* scheelite hafnium germanate, Al at the Ge position, 1-in-4 replacement: PBEsol lattice constant a 4.849 Å, lattice constant c 10.39 Å, mean distance from the doped site to its 4 nearest neighbours 1.802 Å, change in volume per atom -0.139 %
* AsPTe$_{3}$ [C2/m], nanosheet, 3 ML: r2SCAN+D3(BJ) mean electron effective mass 0.09 m_e